clean platinum (111) surface, ordered monolayer of the carboxylic acid C13H10O2 (R-COOH → RCOO* + ½ H2, R = biphenyl-4-yl) by optB88-vdW on rev-vdW-DF2 geometries (remark: this kind of calculation missed its lab check) => most favourable monolayer density in terms of energy per molecule (of 3.75, 4.28 and 5) 5.00 molecules/nm²
pristine (10-10) surface of wurtzite ZnO, ordered monolayer of the carboxylic acid C12H24O3 (R-COOH → RCOO* + H*, R = 11-hydroxyundecyl, H* on a surface anion) by r²SCAN+rVV10 on rev-vdW-DF2 geometries (remark: this kind of calculation missed its lab check) => most favourable monolayer density in terms of energy per molecule (of 2.98, 3.98 and 4.47) 2.98 molecules/nm²
clean rhodium (111) surface, ordered monolayer of the alkyne C12H5F17 (R-C≡CH → RCC* + ½ H2, R = 1H,1H,2H,2H-perfluorodecyl) by rev-vdW-DF2 (remark: this kind of calculation missed its lab check) => most favourable monolayer density in terms of energy per molecule (of 2.3, 2.68 and 3.22) 2.68 molecules/nm²
unpassivated θ-TaN(0001), Ta-terminated, ordered monolayer of the amine C8H19N (R-NH2 → RNH2*, R = octyl) by optB88-vdW on rev-vdW-DF2 geometries (remark: this kind of calculation missed its lab check) => most favourable monolayer density in terms of energy per molecule (of 3.84, 4.48 and 5.38) 3.84 molecules/nm²